Computed values

an N dangling bond (backed by two Si) near the interface of Si3N4 on Si(001), 1.6 Å into the amorphous Si3N4 from interface 1, total charge 0, reaction: N-H → bare N + H in a nearby bond by r2SCAN + harmonic transition-state theory (remark: one path at one site in one model; the bonds that change differ from those named; the products have a lower arrangement; only H's modes are counted; no tunnelling; not checked against measurements) => ratio of reverse rate constants for H and D, kr(H)/kr(D), at 125 °C 1.8, ratio of reverse rate constants for H and D, kr(H)/kr(D), at 400 °C 1.6
near-interface Si dangling bond backed by three O, SiO2 on Si0.75Ge0.25(110) strained to Si, 4.3 Å into the amorphous SiO2 from interface 2, total charge 0, reaction: Si• + H2S → Si-SH + H by r2SCAN + harmonic transition-state theory (remark: one path at one site in one model; the bonds that change differ from those named; an end point may not be fully relaxed; may include a change elsewhere in the stack; only one step of a longer route, starting from an intermediate; only H's modes are counted, with one too many at the saddle; no tunnelling; not checked against measurements) => ratio of reverse rate constants for H and D, kr(H)/kr(D), at 125 °C 0.7, ratio of reverse rate constants for H and D, kr(H)/kr(D), at 400 °C 0.9
germanium dangling bond with two Si back-bonds and one Ge back-bond near the SiO2/Si0.25Ge0.75(001) interface, Si0.25Ge0.75 relaxed, 0.9 Å into the Si0.25Ge0.75 from interface 1, total charge 0, reaction: Ge-H + H′2 → Ge-H′ + HH′ by r2SCAN + harmonic transition-state theory (remark: one path at one site in one model; the products have a lower arrangement; only H's modes are counted; no tunnelling; the same calculation in HSE06 missed its lab check) => ratio of reverse rate constants for H and D, kr(H)/kr(D), at 125 °C 3.9, ratio of reverse rate constants for H and D, kr(H)/kr(D), at 400 °C 2.7